Computed values

* Sr2ZrIrO6 [I4/m]: DFT (r2SCAN) mean Bader charge on strontium atoms 1.63 e, mean Bader charge on zirconium atoms 2.58 e, mean Bader charge on iridium atoms 1.81 e, mean Bader charge on oxygen atoms -1.28 e
* AlAuNd [Pnma, orthorhombic]: DFT (r2SCAN) mean Bader charge on neodymium atoms 1.51 e, mean Bader charge on gold atoms -2.52 e, mean Bader charge on aluminum atoms 1.01 e
* Mn2Sr2BaSi4O14 [C2, monoclinic]: r2SCAN+U mean Bader charge on barium atoms 1.66 e, mean Bader charge on strontium atoms 1.67 e, mean Bader charge on manganese atoms 1.85 e, mean Bader charge on silicon atoms 3.31 e, mean Bader charge on oxygen atoms -1.57 e
* InCa3P [C2/m, monoclinic]: r2SCAN+rVV10 mean Bader charge on calcium atoms 1.35 e, mean Bader charge on indium atoms -1.91 e, mean Bader charge on phosphorus atoms -2.14 e
* BaGdCl5 [C2/c]: r2SCAN+rVV10 mean Bader charge on barium atoms 1.64 e, mean Bader charge on gadolinium atoms 2.12 e, mean Bader charge on chlorine atoms -0.75 e
* Mg4CoIn [Immm]: DFT (r2SCAN) mean Bader charge on magnesium atoms 1.41 e, mean Bader charge on cobalt atoms -2.88 e, mean Bader charge on indium atoms -2.77 e
* C18H26F12HgN2P2S2 [P-1, triclinic]: r2SCAN+rVV10 mean Bader charge on nitrogen atoms -1.05 e, mean Bader charge on hydrogen atoms 0.09 e, mean Bader charge on mercury atoms 0.61 e, mean Bader charge on carbon atoms 0.08 e, mean Bader charge on phosphorus atoms 4.00 e, mean Bader charge on sulfur atoms -0.19 e
* Rb3U3ZrS8 [R-3m]: r2SCAN+rVV10 mean Bader charge on rubidium atoms 0.81 e, mean Bader charge on uranium atoms 1.95 e, mean Bader charge on zirconium atoms 2.09 e, mean Bader charge on sulfur atoms -1.29 e
* TaLi2O3 [Immm, orthorhombic]: DFT (r2SCAN) mean Bader charge on lithium atoms 0.90 e, mean Bader charge on tantalum atoms 2.51 e, mean Bader charge on oxygen atoms -1.43 e
* CrLaSrO4 [I4mm, tetragonal]: r2SCAN+U mean Bader charge on strontium atoms 1.58 e, mean Bader charge on lanthanum atoms 2.09 e, mean Bader charge on chromium atoms 1.84 e, mean Bader charge on oxygen atoms -1.38 e
* Cu3Pd4O12 [Im-3]: DFT (r2SCAN) mean Bader charge on copper atoms 1.35 e, mean Bader charge on palladium atoms 1.55 e, mean Bader charge on oxygen atoms -0.86 e
* Sc8CTe3Se3 [R-3m, rhombohedral]: DFT (r2SCAN) mean Bader charge on scandium atoms 1.52 e, mean Bader charge on carbon atoms -2.60 e, mean Bader charge on tellurium atoms -1.48 e, mean Bader charge on selenium atoms -1.69 e
* Sr2Au3ZnIn4 [P-4m2]: DFT (r2SCAN) mean Bader charge on strontium atoms 1.44 e, mean Bader charge on gold atoms -1.19 e, mean Bader charge on zinc atoms -0.16 e, mean Bader charge on indium atoms 0.21 e
* C6H4CoN4O2 [P212121, orthorhombic]: r2SCAN+rVV10 mean Bader charge on cobalt atoms 1.34 e, mean Bader charge on carbon atoms 0.46 e, mean Bader charge on oxygen atoms -1.26 e, mean Bader charge on nitrogen atoms -0.51 e, mean Bader charge on hydrogen atoms 0.11 e
* Sn2Ni9W [P4/mmm, tetragonal]: DFT (r2SCAN) mean Bader charge on tungsten atoms 0.83 e, mean Bader charge on nickel atoms -0.21 e, mean Bader charge on tin atoms 0.52 e
* Ba6AsTe2Br3 [C2/m]: r2SCAN+rVV10 mean Bader charge on barium atoms 1.29 e, mean Bader charge on arsenic atoms -1.96 e, mean Bader charge on tellurium atoms -1.50 e, mean Bader charge on bromine atoms -0.93 e